Calculated properties

Within HSE06 ΔSCF on r²SCAN+rVV10 geometries, a Si atom (in SiH3; bonded to 3 H, and to O of the surface) of the adsorbed product of the step O-H* + SiH3(NiPr2) → O-SiH3* + HNiPr2 on α-quartz SiO2(10-10) bearing 7.6 vicinal Si-OH per nm² (adsorbate coverage of 0.76 per nm²) (remark: its lab check passed, but had no case like this; the product may have lower forms) is found to have a core-level Si 2p3/2 binding energy (from the vacuum level of the adsorbate-free surface, calibrated to one measured line) of 107.43 eV and a core-level Si 2p3/2 binding-energy shift (relative to the substrate's own line) of -1.40 eV. Within r²SCAN+rVV10, GaMe3 adsorbed on bare Ni(100) (not dissociated, surface concentration 1.04E14 cm-2) (remark: at best metastable, as a reacted form is lower in r2SCAN+rVV10) is found to have a shortest bond from adsorbate Ga to surface Ni of 2.38 Å, a shortest bond from adsorbate C to surface Ni of 2.19 Å, a largest change in Ga-C bond length on adsorption of 0.139 Å and a largest change in C-H bond length on adsorption of 0.024 Å. Within r2SCAN, a nearest-neighbor Al_Hf–Ti_Hf pair in ordered Hf0.5Zr0.5O2 in Pc (polar orthorhombic phase, Hf and Zr in alternate (001) planes, charge -1, atom: Ti with 7 O at 1.88 to 2.60 Å, part of the defect) is found to have a Bader charge of Ti (ground state) of 2.32 e. A nearest-neighbor S_O–Y_Hf pair in monoclinic hafnium oxide in P21/c (charge +1, on the O site with 3 Hf at 2.04 to 2.14 Å, atom: O with 1 S at 1.71 Å, 2 Hf at 2.12 to 2.52 Å and 1 Y at 2.23 Å, 1.7 Å from the defect) was studied in r2SCAN, where its Bader charge of O (ground state) equals -1.20 e and its change in the Bader charge of O (from the perfect crystal) equals 0.09 e. an adatom of Mg on free-standing monolayer 2H-MoTe2 was studied in dielectric-dependent range-separated hybrid r²SCAN (remark: such values missed their lab check), where its transition level above valence band (+1/0) equals 0.93 eV, its transition level below conduction band (+1/0) equals 0.98 eV and its transition level relative to the vacuum level (+1/0) equals -4.47 eV. the reaction N2H4* → NH2NH* + H* on Rh(211) precovered with 2.8 CH2CHCH2 per nm² (1.07 nm² cell) was studied in optB88-vdW//rev-vdW-DF2 (remark: the same calculation in rev-vdW-DF2 missed its lab check on clean surfaces' barriers; the layer rearranges into a higher form than its reference, and a lower one may exist), where its reverse activation barrier from the separately adsorbed products equals 0.91 eV. Within r²SCAN+rVV10, a ZrSSe (S-Zr-Se from the bottom) on GaSe bilayer in AbbA CaB stacking (sites labeled bottom to top, uppercase for anions and lowercase for cations, strained to the same lattice parameter) (remark: not checked against measurements) is found to have a valence band maximum relative to the vacuum above (at 0.18 of the way from Γ to K) of -6.055 eV, a share of the valence band maximum on layer 1 from the bottom of 89 %, a share of the valence band maximum on layer 2 from the bottom of 11 %, a conduction band minimum relative to the vacuum above (at M) of -5.216 eV, a share of the conduction band minimum on layer 1 from the bottom of 1 % and a share of the conduction band minimum on layer 2 from the bottom of 99 %. One impact of a neutral 25 eV He atom on bare W(100) (incident along the normal, on a line that passes 1.86 Å from W at the top and 1.99 Å from W at the top, slab at 0 K, depths below the host's highest atom, negative above it) was studied in r²SCAN molecular dynamics (remark: one trajectory, not a mean), where its gain in potential energy (at 0.4 fs) equals 0.07 eV, its gain in potential energy (at 2.3 fs) equals 0.22 eV, its gain in potential energy (at 4.1 fs) equals 0.60 eV, its gain in potential energy (at 6 fs) equals 1.40 eV, its gain in potential energy (at 8 fs) equals 3.00 eV and its gain in potential energy (at 10 fs) equals 5.64 eV. Within PBEsol, a 5-atom Zn cluster on Ti(0001) (unreacted with the surface) (remark: the same calculation in r2SCAN+rVV10 missed its lab check; a larger cell may hold a lower, longer shape; the program warned about an electronic state; the slab's magnetism may be an artefact; the heaped form may be barely stable, or a saddle) is found to have an energy of the heaped or upright form less the flat-lying form of 1.28 eV. Within HSE06, La_Ba in rhombohedral barium titanate in R3m (remark: not converged with the cell's size; this method missed its lab check on levels) is found to have a zero phonon line (hole capture at charge 0) of 3.67 eV, a relaxation energy (hole capture at charge 0) of 1.09 eV, a mean phonon energy (hole capture at charge 0) of 74 meV, a lower bound on the Huang Rhys factor (hole capture at charge 0) of 14.9, a classical barrier to nonradiative capture (hole capture at charge 0) of 1.52 eV and an emission peak if radiative (hole capture at charge 0) of 2.58 eV. Within r²SCAN molecular dynamics, one impact of a neutral 25 eV Xe atom on Si(100)-(2×1), with one Br on each dimer atom (incident along the normal, on a line that passes 0.93 Å from Br 2.1 Å above the top and 0.70 Å from Si at the top, slab at 0 K, depths below the host's highest atom, negative above it) (remark: one trajectory, not a mean) is found to have a gain in potential energy (at 409.3 fs) of 12.92 eV and a gain in potential energy (at 535.3 fs) of 10.47 eV. A Cl atom (bonded to 3 Cu of the surface) of reacted WO2Cl2 (split into ClO2W (on Cu) and Cl (on Cu)) on bare Cu(111) surface (adsorbate coverage of 1.14 per nm²) was studied in PBEsol ΔSCF on r²SCAN+rVV10 geometries (remark: not checked against measurements; other products may be lower), where its core-level Cl 2p3/2 binding-energy shift (relative to Cl bonded to W in gaseous WO2Cl2, after adding the adsorbate-free surface's work function) equals -3.59 eV. F-doped amorphous In-Zn-O (one F_O, In:Zn = 2:1) (oxygen position formerly bound to one zinc (1.98 Å) and three indium atoms (2.12, 2.12, 2.59 Å)) was studied in HSE06 (remark: a learned potential made the glass; not checked against measurements; one site in one model), where its Fermi level, counted upwards from the conduction band minimum, at which the ion takes two electrons and parts into a neutral O vacancy and a distant ion (charge +1) equals 1.38 eV. Within transition-state theory with Eckart tunneling on CCSD(T)//ωB97X-D3(BJ), the gas-phase reaction of Ni(CO)3 with HF giving the oxidative-addition product NiHF(CO)3 (remark: the same calculation in ωB97M-V missed its lab check on rates; a large T1 diagnostic; may be far slower at low pressure; its basis overbinds saddles with such heavy atoms, so the barrier is probably too low) is found to have a log10 of the rate constant in cm³ molecule⁻¹ s⁻¹ (100 °C, high-pressure limit) of -32.3, a log10 of the rate constant in cm³ molecule⁻¹ s⁻¹ (200 °C, high-pressure limit) of -28.1, a log10 of the rate constant in cm³ molecule⁻¹ s⁻¹ (300 °C, high-pressure limit) of -25.3 and a log10 of the rate constant in cm³ molecule⁻¹ s⁻¹ (400 °C, high-pressure limit) of -23.3. Within HSE06 on r²SCAN geometries, the recoil ejection of SiO from the surface of Si0.5Ge0.5(100)-(2 × 1) with singly H-capped dimer atoms and 3.3 × 10¹⁴ cm⁻² of added O (SiO incl. shared ligands, outward surface-normal kick, 3 Si-Ge, 1 O-Si surface bonds, Si 3.54 Å below the top atom, 1.22 nm² cell, 0 K) (remark: not checked against measurements) is found to have a frozen-atom removal energy (to take neutral SiO far away with every atom frozen) of 7.90 eV. Within r²SCAN+rVV10, a free-standing (110) film of 6 cation layers cut from rutile (P42/mnm) GeO2 (2×1 cell, bare, doped with 2 La for Ge and 1 O vacancy per 36 Å² cell, dopants in the second cation layer) (remark: not checked against measurements) is found to have a mean change on doping in the bond vectors of cation layer 1 (counted from the face near the dopants) of 1.03 Å, a mean change on doping in the bond vectors of cation layer 2 (counted from the face near the dopants) of 1.20 Å, a mean change on doping in the bond vectors of cation layer 3 (counted from the face near the dopants) of 0.07 Å, a mean change on doping in the bond vectors of cation layer 4 (counted from the face near the dopants) of 0.02 Å, a mean change on doping in the bond vectors of cation layer 5 (counted from the face near the dopants) of 0.01 Å and a mean change on doping in the bond vectors of cation layer 6 (counted from the face near the dopants) of 0.00 Å.